Calculated properties

When the band of the symmetric C-H stretch of CH3 bonded to Si (3 modes per cell) at the reacting site after the step S-H* + SiMe3(NMe2) → S-SiMe3* + HNMe2 on SH/H-terminated Ge(100)-(2×1) (one of each per dimer, all SH on the same side of the dimer row) (1.3 nm² surface cell) is calculated with r2SCAN+rVV10 (remark: the product may have lower forms), the intensity-weighted ⟨ν̃_harm⟩ is 3014 1/cm, the anharmonic frequency (Morse estimate) is 2887 1/cm and the harmonic frequency ω of the deuterated analog (D for H) is 2165 1/cm.
When the gas-phase dissociative electron attachment e⁻ + MgCp(NEt2) → MgCp⁻ + NEt2 is calculated with B2GP-PLYP-D3(BJ)//ωB97X-D3(BJ) (remark: not checked against measurements), the thermochemical threshold at 0 K is 2.10 eV.
We ran r2SCAN on HSE06 geometries on Rh substituting for Ga in β-gallium sesquioxide in C2/m, #12 (charge +1, spin 1/2, on the Ga site with 6 O at a mean 2.00 Å, about Cs symmetry, nucleus: Ga with 4 O at 1.82 to 1.88 Å, 3.36 Å from the atom with the most spin, mean of 2 alike) (remark: the isotropic part lacks core polarization; in a test radical the isotropic part was over 25% off the all-electron value) and found that its gallium-69 contact hyperfine constant is -23.1 MHz and its anisotropic part (A∥ − a_iso)/2 of the ⁶⁹Ga hyperfine interaction is -0.49 MHz.
We ran transition-state theory on PBEsol on an isolated Pt adatom on a monolayer of Ru grown pseudomorphically on Pt(111) (remark: not checked against measurements; the added element's arrangement is assumed) and found that its per-path rate constant for hopping in the lowest-barrier direction at 25 °C is 3900 s⁻¹, its per-path rate constant for hopping in the lowest-barrier direction at 100 °C is 230000 s⁻¹, its per-path rate constant for hopping in the lowest-barrier direction at 250 °C is 2.3e+07 s⁻¹ and its per-path rate constant for hopping in the lowest-barrier direction at 400 °C is 3.1e+08 s⁻¹.
When the reaction Hf-N + HCl → Hf-Cl + H-N of one molecule with one Hf-N bond in amorphous Hf2Si2O5N2 (mean over 3 typical bonds) is calculated with r2SCAN on r2SCAN+rVV10 geometries (remark: the same calculation in r2SCAN+rVV10 missed its lab check on reaction energies; a learned potential made the glass; the search is unsure in glasses with a metal; many such bonds gave no path; at some sites the attacked bond doesn't fully break; at some sites it includes a lasting rearrangement of the glass), the ΔEr with respect to the isolated gas molecule and the empty glass host (exothermic if < 0) is 0.92 eV.
We ran rev-vdW-DF2 on CH₃CH₂O/Rh(111) (methylcyclopentadienyl precoverage 1.9 nm⁻²) (supercell area of 1.57 nm²) (remark: this method missed its lab check on clean surfaces; the clean surface's cell may differ in width) and found that its shift in adsorption energy vs. the clean surface (positive if weaker) is 0.17 eV.
When F on O's site in HfZrO4 in Pc (on the O site with 1 Hf + 2 Zr neighbours at a mean 2.11 Å, net spin 1 μB at charge 0 and 0 μB at charge -1) is calculated with HISS (remark: such values missed their lab check), the E_rel (q = 0, from the q = -1 geometry) is 1.45 eV, the electron–phonon coupling strength (Huang–Rhys factor) in charge state 0, from the geometry of charge state -1 is 50, the effective mode energy in charge state 0, one-dimensional 0/-1 configuration coordinate is 25 meV and the effective mode energy in charge state -1, one-dimensional 0/-1 configuration coordinate is 28 meV.
We ran rev-vdW-DF2 + harmonic transition-state theory on near-surface Cl out-diffusion in Cu(100) (1.7 Cl·nm⁻², most stable 2.15–4.3 Å subsurface site → most stable surface site) (remark: not checked against measurements; metastable, as a structure with a displaced host atom lies over 1 eV lower; a lower route may have been missed; the saddle leads to a state with a displaced host atom) and found that its log₁₀[k(200 °C)/s⁻¹] is 11.9, its log₁₀[k(300 °C)/s⁻¹] is 12.1 and its log₁₀[k(400 °C)/s⁻¹] is 12.2.
We ran ωB97X-D3(BJ) on the gas-phase reaction WF6 + Si(OSiH3)3 → WF5 + SiF(OSiH3)3 (second reactant: a molecular model of an E′ centre, which is a threefold Si with an unpaired electron; surface modeled: silica) and found that its ΔS of reaction at 1 bar and 298 K is 19.8 J/(mol K).
We ran r2SCAN on an added Pt atom in a-W₂C (largest interstitial voids as initial sites, relaxed, arithmetic mean over sites) (remark: a learned potential made the glass) and found that its Bader effective charge of Pt at its stable site, positive for electron loss is -0.98 e, its atoms-in-molecules (AIM) volume of Pt at its stable site is 17.5 Å3, its magnetic moment on Pt at its relaxed site is 0 μ_B and its shortest Pt–X distance (X = any atom), relaxed geometry is 2.27 Å.
We ran HSE06 + transition-state theory with a kT/h prefactor on a near-interface N dangling bond back-bonded to two Ga and one Al for Si₃N₄ on polar Al₀.₂₅Ga₀.₇₅N faces (0.8 Å into the Al0.25Ga0.75N from interface 2, the N face, (000-1), of Al0.25Ga0.75N against Si3N4, total charge 0, reaction: N-H + H′2 → N-H′ + HH′) (remark: one path at one site in one model; more than one step, with one saddle converged; not checked against measurements) and found that its decadic logarithm of the forward rate constant in 1/s, corrected for zero-point energy, at 125 °C is -9.4, its decadic logarithm of the forward rate constant in 1/s, corrected for zero-point energy, at 400 °C is -0.1, its log10(k_reverse [s⁻¹]) at 125 °C, incl. ZPE is -9.4 and its log10(k_reverse [s⁻¹]) at 400 °C, incl. ZPE is -0.1.
We ran LAK on r2SCAN geometries on an H atom (neighbours Ga at 1.55 Å (which has 3 O); nearest O at 2.71 and 2.83 Å) at an O vacancy holding one H (charge +1; as H on metal; the missing O was bonded to 3 Ga; nearest metals Ga at 1.9 Å, Ga at 2.4 Å, Ga at 2.8 Å, Zn at 2.9 Å and Zn at 3.4 Å) in amorphous gallium zinc oxide with an atomic Ga:Zn ratio of 1:1 (remark: such values missed their lab check, which had only other elements; a learned potential made the glass) and found that its ²H C_Q is 0.081 MHz and its quadrupolar asymmetry is 0.02.
When the gas-phase reaction between Al(C₂H₅)₃ and atomic Cl yielding Al(CH₃CH)(C₂H₅)₂ and HCl by abstraction is calculated with ωB97M-V on a saddle from the learned potential OrbMol-v2 (remark: not checked against measurements; DFT didn't confirm this saddle), the doublet transition-state energy without ZPE, relative to the free reactants is -60.7 kJ/mol.
We ran BEEF-vdW on rev-vdW-DF2 geometries on an ordered monolayer of the alkyne C8H6 (Si-H* + R-C≡CH → Si-CH=CHR*, R = phenyl) on Si(110):H (1 H per topmost Si) (remark: this kind of calculation missed its lab check) and found that its optimal packing density in terms of energy per molecule, comparing 3.19 and 4.79 is 3.19 molecules/nm².
When the band of the symmetric C-H stretch of CH3 bonded to N (6 modes per cell) at the reacting site after the step Hf(NMe2)4 → Hf(NMe2)3* + NMe2* on Ru(0001), with a quarter layer of O in hcp hollows (2×2) (1.0 nm² cell) is calculated with PBEsol (remark: not checked against measurements; the product may have lower forms), the absolute IR intensity A per cell (E-field perpendicular to the surface) is 110 km/mol.
When Ni substituting for La in hexagonal lanthanum sesquioxide (μ_tot(q = +2) = 5 μB, μ_tot(q = +1) = 4 μB) is calculated with DD-r2SCAN (remark: the same atoms are lower as another defect; the spin is unsure; one vibration describes it poorly; the host also self-traps holes; such barriers missed their lab check, and real ones can be far lower), the Marcus hole-capture barrier, q = +1 is 0.00 eV.
We ran harmonic transition-state theory on optB88-vdW//rev-vdW-DF2 on the reaction Mo(CH2CHCH2)Cp(CO)2* → Mo(CH2CCH2)Cp(CO)2* + H* on Mo(321) precovered with 10.8 H per nm² (supercell area of 1.67 nm²) (remark: the same calculation in rev-vdW-DF2 missed its lab check on clean surfaces' barriers; an adsorbate's ring lies on the surface, and has nearly left its metal; the barrier may be too low, as DFT didn't follow the whole path; may be too fast, as any rise to the separated fragments isn't counted) and found that its log10(kf/s⁻¹) at 200 °C is 13.0, its log10(kf/s⁻¹) at 300 °C is 13.1 and its log10(kf/s⁻¹) at 400 °C is 13.1.
We ran r2SCAN on vanadium substituting for Ni in NiAl (nickel monoaluminide) in Pm-3m, #221 and found that its V Bader charge is 0.02 e, its magnetic moment on the V atom is 2.02 μ_B, its defect relaxation volume is 6.5 Å3, its minimum V-Al distance is 2.56 Å and its minimum V-Ni distance is 2.83 Å.
When the reaction O-H* + (O)2InMe* → (O)3In* + CH4 (later ligand exchange; following O-H* + InMe3 → O-InMe2* + CH4 and then O-H* + O-InMe2* → (O)2InMe* + CH4; the grafted In is bonded to three O of the surface) on bixbyite In₂O₃(111) ALD starting surface with 3.4 bridging hydroxyls (OH) per nm² (1.78 nm² supercell) is calculated with rev-vdW-DF2//r2SCAN+rVV10 (remark: not checked against measurements), the reaction energy to infinitely separated products (best site among those sampled) is 2.50 eV.
We ran PBEsol ΔSCF on r2SCAN+rVV10 geometries on an Al atom (in C2H6Al; bonded to 2 C, and to 3 Ag of the surface) of the adsorbed product of the step AlMe3 → AlMe2* + Me* on bare Ag(111) surface (adsorbed at a surface density of 0.87 × 10¹⁴ per cm²) (remark: not checked against measurements; the product may have lower forms) and found that its core-level Al 2p3/2 binding-energy shift (relative to Al bonded to 3 C in gaseous AlMe3, after adding the adsorbate-free surface's work function) is -1.94 eV.
We ran LC-ωPBE-D3(BJ)/SMD//B3LYP-D4 on the aqueous cleavage of the Si-O bond of Si(OH)3-OB(OH)3⁻ (a cluster model of borosilicate glass) by F⁻ with NH4⁺ (3 further explicit waters, etchant at 1 mol/L, its parts already together, associative path) (remark: this method missed its lab check; in ωB97M-V/SMD it lies below a neighboring minimum, so is no barrier from that side) and found that its TS2 free energy referenced to the free reactants (H-transfer step, T = 25 °C) is 39.3 kJ/mol.
We ran r2SCAN+rVV10 on the reaction Mg(tfac)2* → Mg vacancy + Mg(tfac)2(g) (tfac = trifluoroacetylacetonate) at a top Mg atom (originally bonded to 5 Cl) on (10-14) surface of MgCl₂ (1.56 nm² supercell) (remark: not checked against measurements) and found that its E_des of the etch product is 2.44 eV.
We ran PBEsol on the band of the Ga-Cl stretch of Cl bonded to Ga (3 modes per cell) on GaN(0001), with three Cl for every four top Ga atoms (1.0 nm² surface cell) (remark: the slab has an unscreened polarization field; less sure, as it couples to atoms that were held) and found that its intensity-weighted ⟨ν̃_harm⟩ is 396 1/cm.
When the reaction Al-O + H2 → Al-H + H-O of one molecule with one Al-O bond in vitreous Al₃O₃N (cleavage of one typical 1.84 Å bond between the attacked Al (bonded to 3 O, 1 N) and O (bonded to 3 Al, at 112° and 141° to the cleaved bond)) is calculated with rev-vdW-DF2 on r2SCAN+rVV10 geometries (remark: the same calculation in r2SCAN+rVV10 missed its lab check on reaction energies; a learned potential made the glass; other bonds change too; the search is unsure in glasses with a metal; the molecule falls apart with no barrier), the ΔEr with respect to the isolated gas molecule and the empty glass host (exothermic if < 0) is 1.93 eV.
When an excess sulfur atom in a-TiN (in one cell, at the highest saddle of the easiest endless path, with nearby atoms Ti 2.22, Ti 2.25, Ti 2.32, Ti 2.39, Ti 2.47 Å away, without zero-point energy) is calculated with r2SCAN (remark: not checked against measurements; a site's energy may be too low, if the glass itself settled; a most stable site has a host atom moved to another place, and a lower one may have been missed; an unconverged hop may be higher; for H in metallic glasses such barriers are mostly above the measured ones; a learned potential made the glass), the activation energy for diffusion is 4.37 eV.
When the band of the antisymmetric C-H stretch of CH3 bonded to C (4 modes per cell) at the reacting site after the step O-SiMe3* + SiH2(NEt2)2 → O-SiH2(NEt2)* + SiMe3(NEt2) (earlier: SiMe3(NMe2) binds at O-H and loses NMe2 as HNMe2) on α-cristobalite SiO2(101) with 4.9 single silanols per nm² (1.6 nm² cell) is calculated with r2SCAN+rVV10 (remark: the product may have lower forms), the mean internuclear distance r of the bonds taking part in the stretch is 1.093 Å and the interatomic force constant along the bond axis, from the Cartesian Hessian is 29.9 eV/Å².
When a C atom (bonded to 2 C and N) of intact adsorbed aniline on clean amorphous Al₂O₃ surface (adsorbed at a surface density of 0.90 × 10¹⁴ per cm²) is calculated with PBEsol ΔSCF on r2SCAN+rVV10 geometries (remark: not checked against measurements; one small patch, and a learned potential made the glass), the C 1s core-level shift (CLS) referenced to C bonded to N and 2 C atoms in gas-phase PhNH2 is 0.75 eV.
We ran HSE06//r2SCAN+rVV10 on the initially bare bixbyite Y₂O₃(111) surface after replacement of 0.5 O/nm² with Br (2 Br per O replaced) (1.94 nm² supercell) and found that its valence band maximum of the slab's upper half relative to vacuum is -6.87 eV and its E_CBM − E_vac for the slab's top half is -2.08 eV.
We ran ωB97M-V//ωB97X-D3(BJ) on the gas-phase dissociative ionization e⁻ + TeCl(NEt2) → TeCl + NEt2⁺ (rearranged) + 2 e⁻ (remark: not checked against measurements) and found that its thermochemical threshold at 0 K is 7.00 eV.
When the band of the Hf-Cl stretch of Cl bonded to Hf (mixed with the antisymmetric Hf-O stretch of OH bonded to two Hf; one mode per cell) at the reacting site after the step O-H* + HfCl4 → O-HfCl3* + HCl on amorphous HfO2 with 6.7 OH per nm² (1.2 nm² cell) is calculated with r2SCAN+rVV10 (remark: one small patch, and a learned potential made the glass; the product may have lower forms), the mean internuclear distance r of the bonds taking part in the stretch is 2.351 Å and the interatomic force constant along the bond axis, from the Cartesian Hessian is 13.4 eV/Å².
We ran G0W0@ωB97X-D3(BJ)//ωB97X-D3(BJ) on gaseous MoI3 (name: molybdenum triiodide) (remark: not checked against measurements) and found that its negative of the energy of occupied level 1 relative to vacuum, counted from the highest, degenerate levels grouped is 8.5 eV, its negative of the energy of occupied level 2 relative to vacuum, counted from the highest, degenerate levels grouped is 9.4 eV, its negative of the energy of occupied level 3 relative to vacuum, counted from the highest, degenerate levels grouped is 9.7 eV, its negative of the energy of occupied level 4 relative to vacuum, counted from the highest, degenerate levels grouped is 10.2 eV, its negative of the energy of occupied level 5 relative to vacuum, counted from the highest, degenerate levels grouped is 10.3 eV and its negative of the energy of occupied level 6 relative to vacuum, counted from the highest, degenerate levels grouped is 10.5 eV.
When a Ga atom (neighbours O at 1.88, 1.89, 1.89, 1.92 and 2.24 Å; nearest metal Zn at 2.92 Å; 2.38 Å from the defect) at interstitial H (charge +1; as a hydroxyl; nearest metals Ga at 2.4 Å, Ga at 2.4 Å, Zn at 2.6 Å, Zn at 2.7 Å and In at 2.8 Å) in amorphous oxide with a metal composition of In:Ga:Zn = 1:2:1 is calculated with r2SCAN (remark: not checked against measurements; a learned potential made the glass; without the cell's charged background, about 0.2 eV higher per unit of positive charge; with the core hole its sign may differ), the Ga 1s XPS binding energy shift (initial-state approximation) referenced to the mean of all Ga sites in the defect-free film is 0.41 eV and the initial-state Ga 1s core-level shift (CLS) from the same atom's binding energy in the pristine structure is 0.33 eV.